Zn3S2Se (Cmc21) by DFT-r2SCAN => theoretical Eg 2.48 eV
wurtzite BP, uniaxially strained by -1.6% along [0001] by WC => theoretical Eg 0.91 eV [observed: unstrained BP (zincblende, F-43m): band gap = 2.1 eV (300 K)]
Sc2FeCuCo4C2 (I4/mmm), P = 2 GPa by DFT-HSE06 => theoretical Eg 0.00 eV
MgCd3TeS3 (Cm) by evGW@r2SCAN => theoretical Eg 2.67 eV
MnAu2Ga (Fm-3m), uniaxially strained by +1.2% along [110] by DFT-r2SCAN => theoretical Eg 0.00 eV
Cs2CdTe2 (Ibam), on the lattice of Fr2CdTe2 by DFT-PBEsol => theoretical Eg 1.90 eV
Cd4SSeTe2 (I-42m) by DFT-HSE06 => theoretical Eg 1.34 eV
V2MnIr2Ru (I4mm) by WC => theoretical Eg 0.00 eV